{"formula": "niobium subnitride (Nb₂N)", "sg": "P3̄1m", "case": "Li-on-Nb substitution", "xc": "RPBE on r2SCAN geometries", "remark": "not checked against measurements", "dissolution energy of Li with elemental bulk Li and Nb as reference states [eV]": 1.07}
{"formula": "adlayer of vtms on Al/Cu-terminated θ-CuAl2(101)", "case": "1.41 nm² cell, vtms: vinyltrimethylsilane, SiC5H12", "xc": "optB88-vdW//rev-vdW-DF2", "remark": "not checked against measurements; a forced packing, past saturation", "mean adsorption energy (per adsorbate, negative for favorable adsorption) at a surface density of 3.6 nm⁻² [eV]": -0.57}
{"formula": "a-In–Ga–Zn–O with cation ratio In:Ga:Zn = 2:1:3", "case": "In atom (bonded to 3 O and 1 H; to 4 O without the defect; 1.88 Å from the defect) at an O vacancy holding one H (charge +1; as H on metal; the missing O was bonded to 2 In and 2 Zn; nearest metals Zn at 2.0 Å, In at 2.1 Å, In at 2.4 Å, Zn at 2.5 Å and Zn at 3.5 Å)", "xc": "r2SCAN", "remark": "not checked against measurements; a learned potential made the glass; without the cell's charged background, about 0.2 eV higher per unit of positive charge; with the core hole its sign may differ", "initial-state In 1s core-level shift (CLS) from the mean In binding energy in the defect-free film [eV]": 0.81, "initial-state In 1s core-level shift (CLS) from the same atom's binding energy in the pristine structure [eV]": 0.53}
{"formula": "titanium(IV) carbide (TiC)", "sg": "Fm3̄m", "case": "P interstitial migration, at the energy minimum P displaces one C atom and sits on its lattice site", "xc": "r2SCAN + harmonic transition-state theory", "remark": "not checked against measurements; the lowest interstitial has a host atom off its site, which may take a high barrier to reach; in the undisturbed crystal it would dissolve less, bind to vacancies more strongly and perhaps move faster; a lower path may have been missed; most of the impurity would be trapped at vacancies, so a measured diffusivity would be lower; reaching this path from the most stable site may cost more", "log₁₀[D(100 °C)/(m² s⁻¹)]": -53.4, "log₁₀[D(400 °C)/(m² s⁻¹)]": -32.9, "log₁₀[D(800 °C)/(m² s⁻¹)]": -23.3, "activation energy for diffusion from the Arrhenius slope at 400 °C [eV]": 3.41, "log10 D_0 (D_0 in m²/s, T = 400 °C)": -7.3}
{"formula": "Hf₀.₂₅Zr₀.₇₅O₂:Si (Pca2₁, Si on 3.12% of cation sites)", "case": "cell relaxed to zero stress, single Zr₂₄Hf₇SiO₆₄ SQS, all units switched together through Pbcm, oxygen penetrating the cation planes", "xc": "r2SCAN+rVV10", "average anion displacement relative to the cations [angstrom]": 0.751, "path-averaged dynamical charge of the anion [e]": -2.03}
{"formula": "ZrO₂:(Sr,Nb) in the polar Pca2₁ phase, on 6.25% and 12.5% of cation sites respectively", "case": "cell and ions relaxed to zero stress, single Zr₂₆Nb₄Sr₂O₆₄ SQS cell, single-domain state, 1 along the long axis, 3 along P measured from the fluorite phase", "xc": "r2SCAN+rVV10", "remark": "not checked against measurements", "piezoelectric tensor element e33 [C/m2]": -1.45, "piezoelectric tensor element e31 [C/m2]": -2.36, "piezoelectric tensor element e32 [C/m2]": -2.42, "piezoelectric tensor element e15 [C/m2]": -0.17, "piezoelectric tensor element e24 [C/m2]": 1.04}
{"formula": "(0001)-oriented wurtzite-type ZnO between Re(0001) electrodes at zero bias", "case": "8 cation monolayers, hcp Re strained to match the film in-plane, single-domain", "xc": "PBEsol with a finer k-mesh on r2SCAN+rVV10 geometries", "remark": "the same calculation in r2SCAN+rVV10 missed its lab check; an interface reacted; a band edge is near the Fermi level in r2SCAN+rVV10, so carriers may spill into the film; includes any change in the interface's bonding", "electron barrier change ΔΦ_n upon polarization switching (away from the electrode minus toward it) [eV]": -0.72}
{"formula": "CoSi₂(111) with Si–Co–Si trilayer termination and 0.9 I atoms nm⁻² adsorbed on the initially clean surface", "case": "reaction I(g) → I(surface), cell area 1.10 nm²", "xc": "RPBE//r2SCAN+rVV10", "remark": "not checked against measurements", "mean differential reaction energy over the range from zero to this coverage [eV]": -2.01}
{"formula": "cubic yttrium sesquioxide", "case": "F-on-O substitution paired with a F-on-O substitution, charge +1, spin 1/2, about C1 symmetry, nucleus: Y with 5 O at 2.21 to 2.35 Å and 1 F at 2.49 Å, 4.07 Å from the atom with the most spin, mean of 2 alike", "xc": "PBEsol on HSE06 geometries", "remark": "hardly checked against measurements for such a metal; this charge is never the stable one; the orbital term is left out, and may be large; the isotropic part lacks core polarization", "A_iso(⁸⁹Y) [MHz]": -32.4, "A_dip(⁸⁹Y) (A∥ = A_iso + 2A_dip) [MHz]": -2.88}
{"formula": "amorphous Al3O3N", "case": "reaction Al-N + HCl → Al-Cl + H-N of one molecule with one Al-N bond, at one 1.97 Å bond picked as typical, with the attacked Al bonded to 3 O and 2 N, and the leaving N to 4 Al at angles of 88°, 98° and 124° to the bond, in the product", "xc": "r2SCAN+rVV10", "remark": "a learned potential made the glass; other bonds change too; the molecule falls apart with no barrier", "net Bader charge of the aluminum atom under attack [e]": 2.44, "net Bader charge on the departing N [e]": -1.99, "QTAIM charge of the molecule's Cl atom [e]": -0.89, "AIM charge on the hydrogen atom being transferred [e]": 0.37}
{"formula": "amorphous gallium zinc oxide with an atomic Ga:Zn ratio of 2:1", "case": "Ga atom (bonded to 4 O; 3.68 Å from the defect) at interstitial H (charge +1; as a hydroxyl; nearest metals Ga at 2.4 Å, Ga at 2.6 Å, Zn at 2.6 Å, Ga at 2.6 Å and Zn at 3.2 Å)", "xc": "HSE06 on r2SCAN geometries", "remark": "such values missed their lab check; a learned potential made the glass", "⁷¹Ga quadrupole coupling C_Q (eQV_zz/h) [MHz]": 12.8}
{"formula": "InMe3 adsorbed on bare β-Si3N4(10-10)", "case": "coverage 0.76 per nm², reacted: split into InCH3 (on N) and 2 × CH3 (on Si), 2 In-C bonds opened", "xc": "r2SCAN+rVV10", "QTAIM net charge on the adsorbate's original atoms [e]": -0.22, "vacuum energy level shift on adsorption [eV]": -1.37}
{"formula": "magnesium monoxide (MgO)", "case": "vanadium-on-Mg substitution, spin magnetic moments of 1 and 2 μB in charge states +2 and +1, respectively", "xc": "HISS", "remark": "such values missed their lab check", "emission FWHM at 0 K for electron capture in charge state +2 [eV]": 0.79}
{"formula": "indium gallium zinc oxide (InGaZnO₄)", "sg": "P2/m", "case": "O interstitial paired with an O interstitial, cation-ordered structure, total magnetic moment 1 μB for q = -1 and 0 μB for q = -2", "xc": "DD-r2SCAN", "remark": "one charge is never the lowest (negative U); the pair isn't bound at some charges", "(-2/-1) defect level above the top of the valence band [eV]": 2.64, "(-2/-1) defect level below the bottom of the conduction band [eV]": 1.44}
{"formula": "amorphous indium zinc oxide with an atomic In:Zn ratio of 1:1", "case": "O atom (bonded to 2 In and 1 Zn at 1.87 to 2.28 Å), pristine, quenched model 6", "xc": "LAK on r2SCAN geometries", "remark": "such values missed their lab check; a learned potential made the glass", "oxygen-17 quadrupolar coupling C_Q [MHz]": 3.99}
{"formula": "Si", "sg": "Fd-3m", "case": "Ru on Si's site at the 90° Shockley partial, Burgers vector 1/6⟨112⟩, line along ⟨110⟩, glide plane (111), core structure: glide set, with the double-period reconstruction, one defect per 15.4 Å of line", "xc": "dielectric-dependent r2SCAN hybrid on r2SCAN geometries", "remark": "the same calculation in r2SCAN missed its lab check", "E_b to the dislocation (E_b > 0 attractive), E_F at midgap, q_core = -1, q_bulk = 0 [eV]": 0.30}